Q: What does RPBE on rescaled rev-vdW-DF2 geometries give for the Si-terminated ZrSi2(021) surface with one Si atom at 0.4 Å depth replaced by Cl (axes c < a < b) (remark: the same calculation in rev-vdW-DF2 missed its lab check on pure metals)?
A: The substitutional formation energy E_f (μ_Cl from gaseous HCl minus 1/2 H2, μ_Si from bulk solid Si) is -0.61 eV and the impurity segregation energy, E(this site) − E(same site type 5.3 Å deep) is -2.90 eV.

Task: estimate the transition-state theory on rev-vdW-DF2//r2SCAN+rVV10 result for the reaction HfCp(NMe2)3 → Hf(C5H5)(NMe2)2* + NMe2* (HfCp(NMe2)3 = (cyclopentadienyl)tris(dimethylamido)hafnium) at a full inhibitor layer of thiophene (bound by thiophene → C4H4S*; 2.7 per nm²) on bare W(110) (1.48 nm² cell, gas at 10 Pa) (remark: not checked against measurements; other bonds change too; the product can fall back, so it assumes a further step that takes 1 s; with estimated vibrations).
Answer: common logarithm of the net per-site reaction rate in s⁻¹ at 150 °C, competition from other reactions ignored -11.9, common logarithm of the net per-site reaction rate in s⁻¹ at 250 °C, competition from other reactions ignored -12.4 and common logarithm of the net per-site reaction rate in s⁻¹ at 350 °C, competition from other reactions ignored -13.6

Task: estimate the r2SCAN+rVV10 result for ZB Al0.67Sc0.33N containing 2.08% indium (cation basis) (unstressed, disorder represented by a single Al31Sc16InN48 quasirandom cell).
Answer: effective number of nearest neighbors of Al 4.0, average bond length l_av of Al 1.912 Å, effective number of nearest neighbors of Sc 4.0, average bond length l_av of Sc 2.073 Å, effective number of nearest neighbors of In 4.0 and average bond length l_av of In 2.128 Å

Task: estimate the HSE06 on r2SCAN geometries result for an O atom (bonded to 3 In and 1 Ga; 2.86 Å from the defect) at interstitial H (charge +1; as a hydroxyl; nearest metals In at 2.6 Å, In at 2.6 Å, In at 2.8 Å, Ga at 3.3 Å and In at 3.3 Å) in InGaZnO4 with an amorphous structure (remark: such values missed their lab check; a learned potential made the glass).
Answer: oxygen-17 quadrupolar coupling C_Q 5.07 MHz